Relaxed structures from a DFT study of these cases:
- solid Sn(C7H5O2)2(Me)2 (C7H5O2 has SMILES O=c1cccccc1[O-]); molecular crystal
- gaseous Sn(C7H5O2)2(Me)2 (C7H5O2 has SMILES O=c1cccccc1[O-])

They can include metastable forms, forms that only their symmetry keeps from distorting, and reference structures, such as a clean host or a free molecule. Many lattices were held, and may come from another functional.

The crystal (SnC16H16O4), relaxed in rev-vdW-DF2 with the lattice free:
{"group": "P2_1/c", "cell": {"a": 10.53, "b": 14.096, "c": 10.413, "beta": 98.81}, "sites": [["C", "4e", 0.1127, 0.1445, 0.4728], ["C", "4e", 0.1218, 0.2406, 0.5042], ["C", "4e", 0.1236, 0.5387, 0.3662], ["C", "4e", 0.1413, 0.704, 0.7929], ["C", "4e", 0.1504, 0.5379, 0.2397], ["C", "4e", 0.1807, 0.0893, 0.3933], ["C", "4e", 0.1993, 0.1894, 0.9623], ["C", "4e", 0.2011, 0.5637, 0.4841], ["C", "4e", 0.2638, 0.5613, 0.1932], ["C", "4e", 0.276, 0.1243, 0.3149], ["C", "4e", 0.2848, 0.1997, 0.873], ["C", "4e", 0.3166, 0.2195, 0.3081], ["C", "4e", 0.3341, 0.5993, 0.4996], ["C", "4e", 0.3788, 0.5912, 0.2663], ["C", "4e", 0.4094, 0.6075, 0.3994], ["C", "4e", 0.453, 0.6122, 0.9104], ["H", "4e", 0.0272, 0.5153, 0.3795], ["H", "4e", 0.0436, 0.1034, 0.5188], ["H", "4e", 0.0439, 0.6758, 0.7637], ["H", "4e", 0.059, 0.236, 0.0727], ["H", "4e", 0.0702, 0.515, 0.1668], ["H", "4e", 0.1543, 0.7278, 0.8948], ["H", "4e", 0.1573, 0.7362, 0.2297], ["H", "4e", 0.1916, 0.1189, 0.0038], ["H", "4e", 0.2615, 0.5547, 0.0883], ["H", "4e", 0.3354, 0.1352, 0.8509], ["H", "4e", 0.387, 0.2297, 0.242], ["H", "4e", 0.4516, 0.5707, 0.9993], ["H", "4e", 0.4585, 0.6033, 0.2122], ["H", "4e", 0.4614, 0.6881, 0.9355], ["H", "4e", 0.4651, 0.0901, 0.6365], ["H", "4e", 0.4918, 0.1305, 0.0664], ["O", "4e", 0.1518, 0.5555, 0.5905], ["O", "4e", 0.1581, 0.5017, 0.8861], ["O", "4e", 0.3258, 0.061, 0.247], ["O", "4e", 0.385, 0.6232, 0.6171], ["Sn", "4e", 0.2764, 0.5911, 0.7753]]}

A free molecule (16 C, 16 H, 4 O and 1 Sn atoms), relaxed in rev-vdW-DF2:
37
pbc="F F F"
H -3.701 -1.288 4.477
H -0.041 5.425 -2.443
H -2.162 0.496 4.497
H -3.746 -3.117 2.995
H 2.214 4.811 -2.162
H -1.933 4.03 -2.271
H -0.343 0.891 3.085
H -2.318 -3.608 1.212
H 3.121 2.72 -1.649
H -2.044 1.748 -1.787
H -0.048 -2.391 -2.846
H 1.374 -3.433 -2.494
H 1.596 -1.867 -3.343
H 2.755 -2.943 0.977
H 3.338 -1.247 1.057
H 3.809 -2.297 -0.324
O 0.637 -0.3 1.187
O -0.357 -2.527 0.242
O 2.189 0.503 -1.237
O -0.381 0.016 -1.327
C -2.922 -1.312 3.711
C 0.15 4.376 -2.204
C -2.007 -0.257 3.718
C -2.944 -2.391 2.831
C 1.483 4.007 -2.036
C -0.967 3.545 -2.101
C -0.925 -0.014 2.882
C -2.098 -2.69 1.766
C 2.031 2.764 -1.73
C -1.043 2.188 -1.813
C -0.412 -0.746 1.785
C -0.975 -2.009 1.256
C 1.422 1.515 -1.499
C -0.031 1.236 -1.544
C 1.015 -2.398 -2.577
C 3.01 -2.051 0.389
Sn 1.252 -1.384 -0.681

A free molecule (16 C, 16 H, 4 O and 1 Sn atoms), relaxed in rev-vdW-DF2:
37
pbc="F F F"
H -3.86 3.918 -2.223
H 4.458 1.906 3.418
H -3.365 3.687 0.069
H -3.347 2.405 -3.954
H 3.591 -0.03 4.441
H 4.02 2.688 1.239
H -2.267 1.946 1.172
H -2.235 0.354 -3.839
H 2.106 -1.614 3.58
H 2.648 1.766 -0.411
H 1.893 -3.513 -1.176
H 1.511 -2.334 -2.476
H 0.506 -3.812 -2.276
H -1.331 -4.219 0.628
H -2.587 -3.25 -0.212
H -2.035 -2.771 1.428
O -1.287 -0.179 0.462
O -1.244 -0.958 -2.036
O 0.951 -1.899 1.45
O 1.244 -0.232 -0.546
C -3.332 3.007 -1.931
C 3.774 1.304 2.816
C -3.035 2.865 -0.574
C -3.024 2.11 -2.951
C 3.257 0.158 3.416
C 3.51 1.762 1.523
C -2.382 1.835 0.09
C -2.362 0.886 -2.891
C 2.372 -0.791 2.911
C 2.696 1.222 0.537
C -1.823 0.625 -0.388
C -1.808 0.185 -1.801
C 1.736 -0.888 1.657
C 1.893 0.056 0.527
C 1.086 -3.04 -1.752
C -1.727 -3.207 0.47
Sn -0.2 -1.948 -0.4
